Computed values

BiMnO₄ (No. 141); DFT-HSE06; calculated bandgap: 0.67 eV